Computed values

With r2SCAN with HSE06 band edges, we obtain for La incorporated on the Ba sublattice (LaBa) in Ba2Bi2O5 [P21/c] (under the most favorable growth conditions for the defect) a formation energy with Fermi level at valence band top (charge +1) of -1.22 eV. With r2SCAN+rVV10, we obtain for 1L-MoSe2/1L-BiClTe an interface dipole of 0.017 eV.